According to PBE, filled skutterudite Fe$_{4}$LaSb$_{12}$ has a formation energy of -0.2 eV atom⁻¹.